First-principles data

With r2SCAN on r2SCAN+rVV10 geometries, we obtain for a surface O atom (bonded to 2 Hf, and to Hf of the adsorbate; 0.1 Å above the adsorbate-free surface's top heavy atom) beside intact adsorbed HfI4 on clean monoclinic HfO2(-111) surface (coverage 0.76 per nm²) a ground-state Bader charge of O of -1.28 e and a Bader charge of O with the core hole (hole charge included) of -0.79 e.